Calculated properties

## InAlN2 (P3m1), -1% biaxial strain in the (0001) plane
PBE results
strain normal to the (0001) plane: 0.536 %

## YAlO3 (yttrium orthoaluminate) (Imma)
HSE06@PBE results
theoretical smallest direct gap: 6.300 eV

## Lu2Ge2O5 (P-3m1)
r2SCAN results
hole mass (harmonic mean over directions): 1.597 m_e

## Ta3NbC4 (Pm-3m), +2.4% biaxial strain in the (001) plane, other dimensions held
PBE results
density of states at the Fermi level: 0.360 states/eV per atom
energy relative to the unstrained cell: 27.95 meV/atom
mean in-plane stress, positive in tension: 15.98 GPa

## La4O3Te3 (P2/m)
MACE-MPA-0 (machine-learned potential) results
remark: without LO-TO splitting
top optical phonon: 337 cm⁻¹

## ordered Mg0.5Zn0.5FeF5 (C2)
r2SCAN results
remark: not the ground state
largest spin moment on one atom: 4.288 μB

## TaVN2 (Pmm2), -1% uniaxial strain along [100]
PET-OMAD-S (machine-learned potential) results
remark: without LO-TO splitting
top optical phonon: 640 cm⁻¹

## YGa2 (P6/mmm)
r2SCAN results
density of states within about 0.2 eV of the Fermi level: 0.358 states/eV per atom
mean Fermi velocity: 6.879 10⁵ m/s

## LiTl2InF6 (Fm-3m), +1% uniaxial strain along [001]
PBE results
volume: 15.8 Å³ per atom

## ordered Sn0.5Si1.5GeC (P3m1)
r2SCAN results
remark: doubtful: it includes the strain energy of another functional's geometry
energy of formation: 0.23 eV per atom

## ordered HfS0.5Se1.5 (P3m1)
PET-OMat-S+D3(BJ) (machine-learned potential) results
remark: without LO-TO splitting
top optical phonon: 303 cm⁻¹

## AlInO3 (R-3c), +2% biaxial strain in the (0001) plane
PBE0@PBE results
theoretical band gap: 3.80 eV